When the reactant complex of the gas-phase protolysis MoOF4 + (CH3)3CNH2 → MoO((CH3)3CNH)F3 + HF (singlet) is calculated with ωB97M-V//ωB97X-D3(BJ) (remark: not checked against measurements), the enthalpy minus the summed enthalpies of the isolated reactants, all at 298 K is -104.6 kJ mol⁻¹. When the reactant adduct in the vapor-phase ligand-exchange step SnH(CH3)3 + AlH3 → SnH2(CH3)2 + AlH2(CH3) (spin-zero state) is calculated with ωB97M-V//ωB97X-D3(BJ) (remark: not checked against measurements), the enthalpy minus the summed enthalpies of the isolated reactants, all at 298 K is -44.4 kJ mol⁻¹. When the reactant complex of the gas-phase ligand exchange Ni(CH2CHCH2)Cp + Al(C2H5)3 → Ni(C2H5)Cp + Al(CH2CHCH2)(C2H5)2 (singlet) is calculated with r2SCAN-D4//ωB97X-D3(BJ) (remark: not checked against measurements), the enthalpy minus the summed enthalpies of the isolated reactants, all at 298 K is -33.4 kJ mol⁻¹. We ran PBE0-D3(BJ)//ωB97X-D3(BJ) on the initial complex formed between Ir(CH3O)F5 and CH3OH in the gas phase before protolytic cleavage to Ir(CH3O)2F4 and HF (total spin 3/2) (remark: not checked against measurements; strong spin-orbit coupling is left out) and found that its enthalpy minus the summed enthalpies of the isolated reactants, all at 298 K is -13.3 kJ mol⁻¹. When the reactant complex of the gas-phase abstraction Al(N(CH3)2)3 + Cl → Al(CH3NCH2)(N(CH3)2)2 + HCl (doublet) is calculated with r2SCAN-D4//ωB97X-D3(BJ) (remark: not checked against measurements), the enthalpy minus the summed enthalpies of the isolated reactants, all at 298 K is -308.6 kJ mol⁻¹. When the product complex of the gas-phase ligand exchange Ni(dmap)2 + Si2H6 → NiH(dmap) + CH3N(CH3)CH2CH(CH3)OSiH2SiH3 (singlet; dmap: 1-dimethylamino-2-propoxide) is calculated with PW6B95-D3(BJ)//ωB97X-D3(BJ) (remark: not checked against measurements), the enthalpy minus the summed enthalpies of the isolated reactants, all at 298 K is -19.2 kJ mol⁻¹. When the product complex of the gas-phase abstraction Al(CH3CH(CH3)O)(CH3)2 + CF3 → Al(CH3CH(CH2)O)(CH3)2 + CHF3 (total electron spin 1/2) is calculated with PBE0-D3(BJ)//ωB97X-D3(BJ) (remark: not checked against measurements), the enthalpy minus the summed enthalpies of the isolated reactants, all at 298 K is -31.0 kJ mol⁻¹. We ran PBE0-D3(BJ)//ωB97X-D3(BJ) on the product complex of the gas-phase ligand exchange RhF6 + BCl3 → RhClF5 + BCl2F (quartet) (remark: not checked against measurements) and found that its enthalpy minus the summed enthalpies of the isolated reactants, all at 298 K is -216.7 kJ mol⁻¹. We ran PBE0-D3(BJ)//ωB97X-D3(BJ) on the reactant complex of the gas-phase abstraction Ru(MeCp)2 + Cl → Ru(cyclo[C(CH2)CHCHCHCH])(MeCp) + HCl (doublet) (remark: not checked against measurements) and found that its enthalpy minus the summed enthalpies of the isolated reactants, all at 298 K is -110.6 kJ mol⁻¹. When an intermediate of the gas-phase ligand exchange MnCp2 + Al(CH3)3 → Mn(CH3)Cp + Al(CH3)2Cp (sextet, with both the old and the new bonds) is calculated with ωB97M-V//ωB97X-D3(BJ) (remark: not checked against measurements; a ground state's spin is unsure), the enthalpy minus the summed enthalpies of the isolated reactants, all at 298 K is -41.5 kJ mol⁻¹. When the product complex of the gas-phase protonolysis Sb(N(CH3)2)3 + HI → Sb(N(CH3)2)2I + HN(CH3)2 (spin-zero state) is calculated with r2SCAN-D4//ωB97X-D3(BJ) (remark: not checked against measurements), the enthalpy minus the summed enthalpies of the isolated reactants, all at 298 K is -131.3 kJ mol⁻¹. We ran PBE0-D3(BJ)//ωB97X-D3(BJ) on an intermediate of the gas-phase silylation Rh(hfac)(CO)2 + SiH2Cl2 → Rh(SiHCl2)(CO)2 + Hhfac (singlet, whose only reacting bonds are the old Rh-O and the new Rh-Si; Hhfac: hexafluoroacetylacetone (enol), hfac: hexafluoroacetylacetonate) (remark: not checked against measurements) and found that its enthalpy minus the summed enthalpies of the isolated reactants, all at 298 K is -7.0 kJ mol⁻¹. We ran r2SCAN-D4//ωB97X-D3(BJ) on the product complex of the gas-phase ligand exchange Rh(hfac)(CO)2 + SiH2Cl2 → RhH(CO)2 + SiHCl2OC(CF3)(CHC(CF3)(O)) (singlet; hfac: hexafluoroacetylacetonate) (remark: not checked against measurements) and found that its enthalpy minus the summed enthalpies of the isolated reactants, all at 298 K is 15.7 kJ mol⁻¹. When the reactant complex of the gas-phase silylation ScCp2Cl + Si2H6 → Sc(SiH3)Cp2 + SiH3Cl (spin-zero state) is calculated with r2SCAN-D4//ωB97X-D3(BJ) (remark: not checked against measurements), the enthalpy minus the summed enthalpies of the isolated reactants, all at 298 K is -27.0 kJ mol⁻¹. We ran PW6B95-D3(BJ)//ωB97X-D3(BJ) on an intermediate formed when Hf(CH3)Cl3 undergoes gas-phase ligand exchange with Al(CH3)3 to yield Hf(CH3)2Cl2 and Al(CH3)2Cl (singlet state, after bond formation but before bond cleavage) (remark: not checked against measurements) and found that its enthalpy minus the summed enthalpies of the isolated reactants, all at 298 K is -67.6 kJ mol⁻¹. When the product-complex minimum on the gas-phase potential energy surface for the protolysis Ni(CH2CHCH2)2 + CH3CH2OH → Ni(CH2CHCH2)(CH3CH2O) + CH3CHCH2 (spin-zero state) is calculated with r2SCAN-D4//ωB97X-D3(BJ) (remark: not checked against measurements), the enthalpy minus the summed enthalpies of the isolated reactants, all at 298 K is -25.4 kJ mol⁻¹.